As measured, FeO3Sm (Pnma) has an optical gap of 2.06 eV.
Task: estimate the HSE06 result for orthorhombic perovskite FeO₃Sm (remark: 4f levels left out).
Answer: computed energy band gap 3.6 eV

Q: What does r2SCAN+rVV10 give for GdAl2 (Fd-3m)?
A: The cohesive energy is 4.50 eV atom⁻¹.